Calculated properties

intermetallic Sc2Ni9Sn in P4/mmm by r²SCAN -> states at the Fermi level per eV per atom of its element (Sc 3d) 0.14, states at the Fermi level per eV per atom of its element (Ni 3d) 0.85, states at the Fermi level per eV per atom of its element (Sn 5s) 0.028, states at the Fermi level per eV per atom of its element (Sn 5p) 0.12
Na3Cr3TiO8 in R-3m by r2SCAN+U -> hole mass (in the ab plane) 3.9 m_e, hole mass (along c) 8.4 m_e